Calculated properties

Compound	Space group	Method	Result
Sc3Ru3Ge2As	P-62m	r2SCAN	per-atom electron population of the occupied Ge(4p) states 3.2; E_F-referenced center of mass of the occupied Ge 4p partial DOS -2.93 eV; per-atom electron population of the occupied As(4s) states 1.5; E_F-referenced center of mass of the occupied As 4s partial DOS -12.83 eV; per-atom electron population of the occupied As(4p) states 3.4; E_F-referenced center of mass of the occupied As 4p partial DOS -5.26 eV
CuMg2AlSe4	I-42m	r2SCAN	per-atom electron population of the occupied Cu(3d) states 9.8; occupied Cu 3d band center relative to the valence band maximum -0.91 eV; per-atom electron population of the occupied Al(3p) states 1.7; per-atom electron population of the occupied Se(4p) states 5.1; occupied Se 4p band center relative to the valence band maximum -2.96 eV